[r2SCAN+rVV10] cubic ScPt(110)/orthorhombic ZnGeN₂(010): shortest interatomic distance across the interface = 1.96 Å, interface dipole = -1.40 eV
[r2SCAN+rVV10] D03 LaMg₃(111)/paraelectric BaAl₂O₄(0001): shortest interatomic distance across the interface = 2.60 Å, interface dipole = 0.34 eV
[r2SCAN+rVV10] tetragonal Pb₂ZrTiO₆(110) [perovskite (100)]/rhombohedral NaLuS₂(101̄4): shortest interatomic distance across the interface = 2.20 Å
[r2SCAN+rVV10] P42/mnm CoGa3(001) on Pbam PbZrO3(001): shortest interatomic distance across the interface = 1.96 Å, interface dipole = 1.43 eV
[r2SCAN+rVV10] cubic ScPt₃(111)/hexagonal LiO(0001): shortest interatomic distance across the interface = 1.92 Å, interface dipole = 2.01 eV
[r2SCAN+rVV10] cubic Ir(110)/cubic GaN(110): shortest interatomic distance across the interface = 2.01 Å, interface dipole = 0.34 eV
[r2SCAN+rVV10] Fm-3m Au(100) on C2/m Ga2O3(100): shortest interatomic distance across the interface = 2.69 Å, interface dipole = 0.73 eV
[r2SCAN+rVV10] hexagonal Ta₄AlC₃(0001)/rhombohedral B₆P(011̄2): shortest interatomic distance across the interface = 2.35 Å, interface dipole = 0.53 eV